DFT results

Crystal; Symmetry; System; Functional; Computed band gap [eV]
MgPd7Se16O40; P-1; -; HSE06+D3; 3.1
Ag2BeSiSe4; I-4; -; HSE06 hybrid DFT; 2.4
CoSc7Br12; R-3; start: HSE06; GW (G₀W₀@HSE06); 1.0
MgZrMo3O12; Pna21; -; HSE06 hybrid DFT; 5.0
ZnIn2SnN4; Pmn21; -; HSE06 hybrid DFT; 1.0
Sr2Bi2Se5; P-3m1; -; HSE06+D3; 1.1
chalcopyrite BeSnAs2; I-42d; -; HSE06+D3; 1.3
MnGaGe; Immm; -; HSE06 hybrid DFT; 0.0
Mg2NiIr5B2; P4/mbm; -; r2SCAN meta-GGA; 0.0
Mg3SeS2; Cc; start: r²SCAN; GW (G₀W₀@r2SCAN); 5.1
SrAuO2; C2/m; -; G0W0 with spin-orbit coupling; 3.1
Mg4Ti5NbO16; P1; -; r2SCANh; 1.2
GeAs4Se8; F-43m; -; HSE06 hybrid DFT; 0.9
SiAsS; P-1; -; r2SCANh; 2.0
AgAlSeS; Cc; -; DD-r2SCANH with spin-orbit coupling; 3.2
Ag18ZnN6Se5O18; P1; -; HSE06 hybrid DFT; 0.4